First-principles data

According to HSE06+D3(BJ), NbSnS4 [P2/m, #10] (remark: doubtful: the cell and its end members may not have kept one structure) has a mixing energy relative to SnS2 and NbS2 in the P-3m1 structure of 99.16 meV atom⁻¹.